DFT results

DFT-LDA gives cubic Ti3TaC4 (P-43m) a ΔH_f of -0.14 eV per atom. DFT (PBE) predicts that hexagonal Sn2Fe3Cr3 (P-6m2) (uniaxially strained by +1% along [0001]) has an a-axis lattice constant of 5.485 Å, a lattice parameter c of 4.391 Å, a density of 8.141 g/cc, an average nearest-neighbor distance ⟨d_NN⟩ of 2.468 Å, a shortest bond length from Sn to its first coordination sphere of 2.748 Å and a first-shell Sn bond distance (max.) of 2.867 Å. PBE+D3(BJ) predicts that monoclinic PtTaAs2Br2 (Pm) has a ΔH_f of -0.34 eV per atom. SevenNet-l3i5 (machine-learned potential) predicts that monoclinic ordered GaP0.25As0.25Sb0.5 (Pm) has a K_0 of 51 GPa. PET-OMat-S (machine-learned potential) predicts that orthorhombic CdHg2SeTe2 (Imm2) has a min. optical phonon freq. at Γ (imag. as negative) of 22.44 cm-1. LAK predicts that trigonal Fe8NbHf3 (P3m1) (uniaxially strained by +1.6% along [0001]) has an average DOS within approximately ±0.4 eV of the Fermi level of 0.516 states/eV per atom, a spin polarization near the Fermi level of 17.86 % and a largest atomic spin magnetic moment of 2.670 μ_B. DFT (PBEsol) gives cubic ordered SrZr0.5Ti0.5O3 (Fm-3m) (remark: without LO-TO splitting) a top zone-centre optical mode of 845 cm-1. DFT (PBEsol) gives orthorhombic B3NP2 (Imm2) (under biaxial strain of +1% in the (100) plane) a direction-averaged hole mass m_h (harmonic mean) of 0.285 m_e, an energy relative to the unstrained structure of 3.222 meV/atom and an average in-plane stress (tensile positive) of 5.535 GPa. DFT (PBEsol) gives monoclinic PdPt3GeSi3 (Pm) a V/N of 15.1 Å³ per atom. r2SCAN meta-GGA gives TiW2CN2 (Amm2) a V/N of 10.2 Å³ per atom. PET-OMAD-S (machine-learned potential) gives rhombohedral AlB12C2 (R-3m) a V/N of 7.7 Å³ per atom. DFT (PBEsol) gives monoclinic InSc5N6 (C2/m) an effective mass of electrons of 0.32 m_e. DFT (PBEsol) gives orthorhombic V3HfN4 (Cmmm) a net magnetic moment μ of 0.09 μB/atom. DFT (PBEsol) gives GaNiO3 (R-3) (remark: not the ground state) a net magnetic moment μ of 0.00 μB/atom. DFT-LDA gives tetragonal Ta2Si (I4/mcm) (under biaxial strain of +1% in the (100) plane) a V/N of 15.7 Å³ per atom. PET-OMat-S (machine-learned potential) gives tetragonal Pb2Fe2LaCe (P4mm) a K_0 of 48 GPa. DFT (PBE) predicts that CsCl-type ZnAu has an average DOS within approximately ±0.4 eV of the Fermi level of 0.241 states/eV per atom. DFT (PBE) gives monoclinic Au3KS2 (C2/m) (under biaxial strain of -2.25% in the (001) plane) (remark: doubtful) a direction-averaged hole mass m_h (harmonic mean) of 0.339 m_e. DFT (PBE) predicts that LiCaMg2 (P4/mmm) has an a-axis lattice constant of 3.614 Å, a lattice parameter c of 7.909 Å, a density of 1.537 g/cc, an average nearest-neighbor distance ⟨d_NN⟩ of 3.131 Å, a shortest bond length from Ca to its first coordination sphere of 3.472 Å and a first-shell Ca bond distance (max.) of 3.955 Å. DFT-LDA predicts that hexagonal Ta3Al3N8 (P-6) (pressurized to 5 GPa) (remark: doubtful) has a direction-averaged hole mass m_h (harmonic mean) of 1.394 m_e. DFT (PBE) gives rutile FeF2 (P42/mnm) (+2% biaxial strain in the (001) plane, other dimensions held) (remark: doubtful: it relaxed to a cell whose proportions differ from the given one's by over 8%) a largest atomic spin magnetic moment of 3.520 μ_B, an energy relative to the unstrained structure of 5.358 meV/atom and an average in-plane stress (tensile positive) of 3.756 GPa. In the lab, unstrained FeF2 (P42/mnm) shows an ordered moment of 4 μB (for Fe, 23 K). MACE-MPA-0 (machine-learned potential) predicts that rhombohedral CdCa (R-3m) has a V/N of 32.0 Å³ per atom. DFT (PBEsol) predicts that orthorhombic Co6Ti2Ta (C222) has a net magnetic moment μ of 0.34 μB/atom. DFT (PBEsol) gives Pb2SeTe (P-4m2) a density of 6.051 g/cc, an average nearest-neighbor distance ⟨d_NN⟩ of 2.982 Å, an a-axis lattice constant of 4.962 Å, a lattice parameter c of 6.923 Å and a mean distance d_avg of the 4 nearest atoms from the Pb site of 3.028 Å.